DFT results

When MgScNi (P4/mmm) is calculated with PBEsol, the near-Fermi-level density of states (DOS, window half-width ≈ 0.2 eV) is 0.677 states/eV per atom.
We ran HSE06 on RhNbO4(010) (P2/c, monoclinic) (11.4-Å-thick slab) and found that its ionization energy is 7.68 eV.
We ran rVV10 on In2Bi2SSeTe4 (Cm) and found that its energy of mixing ΔE_mix (reference states: In4SSeTe4 and Bi4SSeTe4, both in space group Cm) is 10.06 meV/atom.
When calcium-site lanthanum (La(Ca)) in Ca2NI (P63/mmc, hexagonal) (on 1 of 16 sublattice sites) is calculated with LDA (remark: doubtful), the total spin magnetic moment of the cell is 0.307 Bohr magnetons and the maximum site-projected spin moment is 0.036 Bohr magnetons.